We ran r2SCAN on orthorhombic Li2NpO4 (space group Pnma) and found that its conduction-band density-of-states effective mass is 6.3 m₀, its effective density of states for electrons at T = 300 K is 4e+20 cm⁻³, its spacing of the two lowest conduction bands in the spin channel of the CBM is 0.00 eV, its density-of-states mass md* for holes is 42 m₀, its VB effective density of states at 300 K is 6.9e+21 cm⁻³ and its splitting between the top valence band and the next same-spin band is 0.00 eV.
We ran r2SCAN on monoclinic RbCO2F (space group P2_1/m) and found that its conduction-band density-of-states effective mass is 0.64 m₀, its effective density of states for electrons at T = 300 K is 1.3e+19 cm⁻³, its energy offset of the second conduction band from the first is 1.03 eV, its hole mass is 9.8 m₀, its density-of-states mass md* for holes is 12 m₀ and its VB effective density of states at 300 K is 1e+21 cm⁻³.
We ran r2SCAN on KRhSnO4 (space group Imma) and found that its conduction-band density-of-states effective mass is 0.95 m₀, its effective density of states for electrons at T = 300 K is 2.3e+19 cm⁻³, its energy offset of the second conduction band from the first is 0.37 eV, its hole mass is 6.3 m₀, its density-of-states mass md* for holes is 19 m₀ and its VB effective density of states at 300 K is 2e+21 cm⁻³.
We ran r²SCAN+rVV10 on hexagonal W2MoS6 (space group P-6m2) and found that its conduction-band density-of-states effective mass is 1.6 m₀, its effective density of states for electrons at T = 300 K is 5.3e+19 cm⁻³, its energy offset of the second conduction band from the first is 0.37 eV, its hole mass is 0.77 m₀, its density-of-states mass md* for holes is 0.75 m₀ and its VB effective density of states at 300 K is 1.6e+19 cm⁻³.
We ran r²SCAN+U+rVV10 on monoclinic RbMgVBr6 (space group C2) and found that its conduction-band density-of-states effective mass is 4.7 m₀, its effective density of states for electrons at T = 300 K is 2.5e+20 cm⁻³, its spacing of the two lowest conduction bands in the spin channel of the CBM is 1.26 eV, its separation between Ec↑ and Ec↓ is 1.25 eV, its hole mass is 13 m₀ and its density-of-states mass md* for holes is 9.4 m₀.
When monoclinic ScGaAl2O6 (space group C2/c) is calculated with r2SCAN, the conduction-band density-of-states effective mass is 0.47 m₀, the effective density of states for electrons at T = 300 K is 8.2e+18 cm⁻³, the energy offset of the second conduction band from the first is 0.52 eV, the hole mass is 2.6 m₀, the density-of-states mass md* for holes is 3.9 m₀ and the VB effective density of states at 300 K is 1.9e+20 cm⁻³.
When hexagonal Er3NiGaS7 (space group P6_3) is calculated with r2SCAN, the conduction-band density-of-states effective mass is 6.7 m₀, the effective density of states for electrons at T = 300 K is 4.4e+20 cm⁻³, the spacing of the two lowest conduction bands in the spin channel of the CBM is 0.00 eV, the hole mass is 2.2 m₀, the density-of-states mass md* for holes is 6.1 m₀ and the VB effective density of states at 300 K is 3.8e+20 cm⁻³.
We ran r2SCAN on triclinic Ba4Ti11O26 (space group P1) and found that its conduction-band density-of-states effective mass is 11 m₀, its effective density of states for electrons at T = 300 K is 9.4e+20 cm⁻³, its energy offset of the second conduction band from the first is 0.04 eV, its hole mass is 10 m₀, its density-of-states mass md* for holes is 9.6 m₀ and its VB effective density of states at 300 K is 7.4e+20 cm⁻³.
We ran r²SCAN+rVV10 on monoclinic TlCd3Cl7 (space group C2/m) and found that its conduction-band density-of-states effective mass is 0.66 m₀, its effective density of states for electrons at T = 300 K is 1.4e+19 cm⁻³, its energy offset of the second conduction band from the first is 1.84 eV, its hole mass is 1.0 m₀, its density-of-states mass md* for holes is 1.5 m₀ and its VB effective density of states at 300 K is 4.5e+19 cm⁻³.
When monoclinic KAuH2F8 (space group C2/m) is calculated with r2SCAN, the conduction-band density-of-states effective mass is 8.7 m₀, the effective density of states for electrons at T = 300 K is 6.5e+20 cm⁻³, the energy offset of the second conduction band from the first is 0.06 eV, the hole mass is 4.3 m₀, the density-of-states mass md* for holes is 6.2 m₀ and the VB effective density of states at 300 K is 3.8e+20 cm⁻³.
When ε-Fe2O3 is calculated with r²SCAN+U, the conduction-band density-of-states effective mass is 7.4 m₀, the effective density of states for electrons at T = 300 K is 5e+20 cm⁻³, the spacing of the two lowest conduction bands in the spin channel of the CBM is 0.00 eV, the separation between Ec↑ and Ec↓ is 0.12 eV, the hole mass is 4.2 m₀ and the density-of-states mass md* for holes is 3.9 m₀.
We ran r²SCAN+rVV10 on monoclinic PaI3Cl (space group C2/m) and found that its conduction-band density-of-states effective mass is 14 m₀, its effective density of states for electrons at T = 300 K is 1.3e+21 cm⁻³, its spacing of the two lowest conduction bands in the spin channel of the CBM is 0.00 eV, its density-of-states mass md* for holes is 29 m₀, its VB effective density of states at 300 K is 3.9e+21 cm⁻³ and its splitting between the top valence band and the next same-spin band is 0.00 eV.
We ran r²SCAN+U on triclinic Li2TlMnCl8 (space group P-1) and found that its conduction-band density-of-states effective mass is 3.7 m₀, its effective density of states for electrons at T = 300 K is 1.8e+20 cm⁻³, its spacing of the two lowest conduction bands in the spin channel of the CBM is 1.20 eV, its separation between Ec↑ and Ec↓ is 1.10 eV, its hole mass is 3.4 m₀ and its density-of-states mass md* for holes is 2.4 m₀.
We ran r2SCAN on antipovite (Cu5O2(PO4)2) and found that its conduction-band density-of-states effective mass is 11 m₀, its effective density of states for electrons at T = 300 K is 9e+20 cm⁻³, its spacing of the two lowest conduction bands in the spin channel of the CBM is 0.17 eV, its hole mass is 5.5 m₀, its density-of-states mass md* for holes is 6.3 m₀ and its VB effective density of states at 300 K is 3.9e+20 cm⁻³.
When triclinic C8H5FeNO2S (space group P-1) is calculated with r²SCAN+rVV10, the conduction-band density-of-states effective mass is 12 m₀, the effective density of states for electrons at T = 300 K is 1.1e+21 cm⁻³, the energy offset of the second conduction band from the first is 0.00 eV, the hole mass is 23 m₀, the density-of-states mass md* for holes is 12 m₀ and the VB effective density of states at 300 K is 1.1e+21 cm⁻³.
When orthorhombic Ba2AgUS5 (space group Cmc2_1) is calculated with r²SCAN+rVV10, the conduction-band density-of-states effective mass is 8.9 m₀, the effective density of states for electrons at T = 300 K is 6.7e+20 cm⁻³, the spacing of the two lowest conduction bands in the spin channel of the CBM is 0.00 eV, the hole mass is 2.2 m₀, the density-of-states mass md* for holes is 3.9 m₀ and the VB effective density of states at 300 K is 1.9e+20 cm⁻³.